Computed values

Formula	Case	Method	Remark	Smallest-magnitude principal value of the ⁶⁹Ga hyperfine tensor [MHz]	Gallium-69 hyperfine parameter along the principal axis of second-strongest coupling [MHz]	Gallium-69 hyperfine parameter along the principal axis of strongest coupling [MHz]
wurtzite GaN	Zn_Ga–Zn_Ga, charge 0, spin 1, about Cs symmetry, nucleus: Ga with 4 N at 1.92 to 1.95 Å, 3.7 Å from the atom with the most spin, mean of 2 alike	HSE06	probably depends on the cell's size; the isotropic part lacks core polarization	-23.1	-24.4	-25.2